DFT results

PtAu2In6 (Immm) by r²SCAN -> nearest neighbours (Pt–In) 2.77 Å, nearest neighbours (Au–In) 2.83 Å
BiTiTeO6 (P-31c, No. 163) by r²SCAN -> volume 13.4 Å³/atom
MgRu4Sn6 (I-42m, No. 121) by r²SCAN -> mean interband ε2 from 800 to 2500 nm 17
CuCdPdO4 (Imma, No. 74) by r²SCAN -> mean electron effective mass 0.46 m_e
Y6GeAs2Te3 (C2/m, No. 12) by r2SCAN+rVV10 -> width of hyperbolic range 0.18 eV, mean interband ε2 from 800 to 2500 nm 1.1
Sc5Al2Sn (I4/mcm, No. 140) by r²SCAN -> colour CIELAB (L*) 73, colour CIELAB (a*) 4, colour CIELAB (b*) 1, colour CIELAB (C*) 4
ordered V3Ge0.5Si0.5 (Pm-3, No. 200) by r²SCAN -> states at the Fermi level per eV per atom of its element (V 3d) 1.34, states at the Fermi level per eV per atom of its element (Ge 4s) 0.016, states at the Fermi level per eV per atom of its element (Ge 4p) 0.17, states at the Fermi level per eV per atom of its element (Si 3p) 0.17
CaPt4Au (F-43m) by r²SCAN -> shear modulus 59.1 GPa, Young's modulus 159 GPa, Poisson ratio 0.34, density 15.8 g/cm³, hydrostatic bulk modulus 168 GPa, universal anisotropy index 0.46
Sc3O2Se2 (C2/m) by r²SCAN -> formation energy -2.77 eV/atom
BaY4Au5 (P4/mmm, No. 123) by r²SCAN -> shear modulus 28.0 GPa, Young's modulus 75.0 GPa, Poisson ratio 0.34, density 10 g/cm³, hydrostatic bulk modulus 78.4 GPa, universal anisotropy index 0.08
ScP2Se6 (R3, No. 146) by r2SCAN+rVV10 -> mean Bader basin volume (Sc) 10.9 Å³, mean Bader basin volume (P) 14.9 Å³, mean Bader basin volume (Se) 32.0 Å³
Ca2Mg7 (R-3m, No. 166) by r²SCAN -> resistivity times mean free path along worst axis 19.6 ×10⁻¹⁶ Ω m²
SrRh2SnSb (P4/nmm, No. 129) by r²SCAN -> width of hyperbolic range 0.00 eV, mean interband ε2 from 800 to 2500 nm 34
LaPd8Ga4 (I4/mmm) by r²SCAN -> quadrupole coupling size (Ga) 25.0 MHz, highest NQR line (Ga) 12.6 MHz
KLiMnS2 (I-4m2, No. 119) by r²SCAN -> volume 21.3 Å³/atom
BaLaZn2 (P4/mmm, No. 123) by r²SCAN -> calculated band gap 0.00 eV